Simulation summary

Compound & Space group & Functional & Result \\
\hline
monoclinic Na2LaNdSe4 & P2/m & r2SCAN+rVV10 & electron mass (at 14° from c) 0.53 m_e; electron mass (along b) 0.56 m_e; electron mass (at 14° from the normal to the bc plane) 0.67 m_e \\
rhombohedral Sc2NTe & R-3m & r2SCAN meta-GGA & formation energy -1.5 eV per atom \\